Computed values

clean Si(001)-2×1, band of the Si-H stretch of SiH bonded to C and two Cl (one mode per cell) at the reacting site after the step SiH2Cl2(g) → SiHCl2* + H* (at the two atoms of one dimer (bare Si and bare C)), 2.4 nm² cell by PBEsol (remark: not checked against measurements; the product may have lower forms) => infrared intensity I⊥ (per cell, field perpendicular to the surface plane) 0.3 km/mol
GaN(0001) with H2O on one quarter of the topmost Ga atoms and OH on all the others, band of the bend of OH bonded to Ga (the lower in wavenumber of 2 such; 2 modes per cell), lateral cell size 1.0 nm² by r²SCAN+rVV10 (remark: not checked against measurements; the slab has an unscreened polarization field) => infrared intensity I⊥ (per cell, field perpendicular to the surface plane) 21 km/mol
(NH2 + H)/AlN(10-10) at full coverage (one NH2 atop each surface Al, one H atop each surface N), band of the symmetric N-H stretch of weakly hydrogen-bonded NH2 bonded to Al (6 modes per cell) at the reacting site before the step N-H* + HfCl4 → N-HfCl3* + HCl, lateral cell size 0.9 nm² by r²SCAN+rVV10 (remark: not checked against measurements) => infrared intensity I⊥ (per cell, field perpendicular to the surface plane) 1.3 km/mol
hydroxylated (-111) face of monoclinic-phase ZrO2 with singly coordinated OH at 2.3 nm⁻², bridging OH at 2.3 nm⁻² and molecular H2O at 2.3 nm⁻², band of the Zr-O stretch of OH bonded to Zr (3 modes per cell), lateral cell size 1.3 nm² by rev-vdW-DF2 (remark: not checked against measurements; less sure, as it couples to atoms that were held) => infrared intensity I⊥ (per cell, field perpendicular to the surface plane) 61 km/mol
β-Si3N4(0001) with NH2 and NH coverages of 6.0 and 6.0 nm⁻², band of the Si-N stretch of NH2 bonded to Si (mixed with the motion of the slab's own bonds; 2 modes per cell) at the reacting site before the step N-H* + Hf(MeCp)2Me(OMe) → N-Hf(MeCp)2(OMe)* + CH4, lateral cell size 1.5 nm² by rev-vdW-DF2 (remark: not checked against measurements) => infrared intensity I⊥ (per cell, field perpendicular to the surface plane) 40 km/mol
Ge(100)-(2×1) with 0.5 ML OH and 0.5 ML H (one of each on every dimer, OH all on one side of the row), band of the skeletal bend at Hf bonded to three N and O (mixed with the torsion of CH3 bonded to N; skeletal bend at N bonded to two C and Hf; one mode per cell) at the reacting site after the step O-H* + Hf(NMe2)4 → O-Hf(NMe2)3* + HNMe2, lateral cell size 1.3 nm² by r²SCAN+rVV10 (remark: not checked against measurements; this method's intensities are noisy on Si and Ge, and weak ones by twofold or more; the product may have lower forms) => infrared intensity I⊥ (per cell, field perpendicular to the surface plane) 3.2 km/mol
SiO2 (amorphous, surface OH: 4.1 nm⁻²), band of the O-C stretch of CH3 bonded to O (mixed with the bend of OH bonded to Si; skeletal bend at Si bonded to C and three O; 2 modes per cell) at the reacting site after the step O-H* + Si(nPr)(OMe)3 → O-Si(nPr)(OMe)2* + MeOH, lateral cell size 1.5 nm² by rev-vdW-DF2 (remark: not checked against measurements; one small patch, and a learned potential made the glass; the product may have lower forms) => infrared intensity I⊥ (per cell, field perpendicular to the surface plane) 66 km/mol
hydroxylated α-Al2O3(0001) surface with 15.3 bridging OH groups per nm², band of the skeletal bend at Al bonded to six O (mixed with the Al-O stretch of OH bonded to two Al and Mo; Al-O stretch of O bonded to two Al and Mo; one mode per cell) at the reacting site after the step O-H* + O-MoF5* → (O)2MoF4* + HF (earlier: MoF6 binds at O-H and loses F as HF), lateral cell size 1.4 nm² by r²SCAN+rVV10 (remark: not checked against measurements; the product may have lower forms; less sure, as it couples to atoms that were held) => infrared intensity I⊥ (per cell, field perpendicular to the surface plane) 5.1 km/mol
hydroxylated monoclinic HfO2(-111) with terminal and bridging OH densities of 2.3 and 2.3 nm⁻² respectively, band of the bend of OH bonded to two Hf (the 2nd highest in wavenumber of 5 such; 2 modes per cell) at the reacting site after the step O-H* + HfI4 → O-HfI3* + HI, lateral cell size 1.3 nm² by r²SCAN+rVV10 (remark: not checked against measurements; the product may have lower forms) => infrared intensity I⊥ (per cell, field perpendicular to the surface plane) 42 km/mol
hydroxylated bixbyite In2O3(111), with 3.4 bridging OH per nm², band of the bend of OH bonded to three In (the higher in wavenumber of 2 such; one mode per cell) at the reacting site before the step O-H* + MoO2Cl2 → O-MoO2Cl* + HCl, 1.8 nm² cell by rev-vdW-DF2 (remark: not checked against measurements) => infrared intensity I⊥ (per cell, field perpendicular to the surface plane) 1.0 km/mol
H-covered In0.5Ga0.5P(001)-2×2, band of the antisymmetric P-H stretch of PH2 bonded to P (one mode per cell) at the reacting site after the step PH3(g) + H* → PH2* + H2(g) (at a surface P atom; with one H on each dimer), lateral cell size 1.3 nm² by rev-vdW-DF2 (remark: not checked against measurements; the product may have lower forms) => infrared intensity I⊥ (per cell, field perpendicular to the surface plane) 0.8 km/mol
bare Ru(0001), band of the bend of CH bonded to two C and Ru (mixed with the bend of NH bonded to C and Ru; C-C stretch of CH bonded to two C and Ru; the 7th highest in wavenumber of 7 such; 5 modes per cell) at the reacting site after the step aniline → NHPh* + H* (aniline dissociates at a bond to H), 1.0 nm² cell by PBEsol (remark: not checked against measurements; the product may have lower forms) => infrared intensity I⊥ (per cell, field perpendicular to the surface plane) 51 km/mol
uncovered (110) face of molybdenum, band of the umbrella of CH3 bonded to C (one mode per cell) at the reacting site after the step EtSH → SEt* + H* (EtSH dissociates at a bond to H), lateral cell size 1.1 nm² by PBEsol (remark: not checked against measurements; the product may have lower forms) => infrared intensity I⊥ (per cell, field perpendicular to the surface plane) 0.0 km/mol
H-passivated Si0.5Ge0.5(100)-2×1 surface with one H atom per dimer atom, band of the antisymmetric Hf-Cl stretch of Cl bonded to Hf (2 modes per cell) at the reacting site after the step Si-H* + HfCl4 → Si-HfCl3* + HCl, lateral cell size 1.2 nm² by PBEsol (remark: not checked against measurements; one random arrangement of the alloy; the product may have lower forms) => infrared intensity I⊥ (per cell, field perpendicular to the surface plane) 2.0 km/mol